Calculated properties

1. Mn$_2$CoIn (space group No. 216), ε$_{biax}$ = -0.5% in the (111) plane: r²SCAN (remark: not the ground state; without LO-TO splitting) maximum zone-center phonon frequency (no LO-TO splitting) 252 cm⁻¹
2. Mg$_3$Te$_2$Se (space group No. 71): SevenNet-l3i5 (machine-learned potential) (remark: without LO-TO splitting) maximum zone-center phonon frequency (no LO-TO splitting) 201 cm⁻¹